Computed values

When a vertical GeS/Bi₂Te₂Se heterostructure of monolayers is calculated with r2SCAN+rVV10, the interface binding energy is 17.1 meV/Å^2, the interlayer distance is 3.38 Å and the interface dipole energy is 0.0201 eV.
We ran r2SCAN+rVV10 on a vertical ZrNI/SnS heterostructure of monolayers and found that its interface binding energy is 16.2 meV/Å^2, its interlayer distance is 3.59 Å and its interface dipole energy is -0.123 eV.